Computed values

We ran HSE06 hybrid DFT on the point defect Vac_As^0 in VPd5As (space group No. 123) (supercell size: 28 atoms) and found that its DOS near EF (about ±0.4 eV) is 0.250 states/eV per atom, its spin polarization near EF is 3.74 %, its net spin magnetic moment per cell is 7.715 μ_B and its maximum spin magnetic moment on a single atom is 1.966 μ_B.

We ran PET-OMAD-S (machine-learned potential) on the point defect Cu_Ir^0 (site 2 of 3) in La4Ir3Cu (space group No. 25) (32-atom host supercell, chemical potentials taken from the elemental phases) (remark: doubtful: it relaxed to a cell whose proportions differ from the given one's by over 8%) and found that its ΔEf is 0.20 eV.